Calculated properties

[mBEEF] tetragonal MoSnS4 (I-4, No. 82): E_f = -0.36 eV per atom
[MS1] monoclinic PdAg5 (P2/m, No. 10): volume = 16.5 Å3/atom
[r2SCAN] tetragonal Ta4MnCo (I422, No. 97): E_f = -0.02 eV per atom
[r2SCAN] hexagonal Ti2PtNiAl2 (P-6m2, No. 187): E_f = -0.73 eV per atom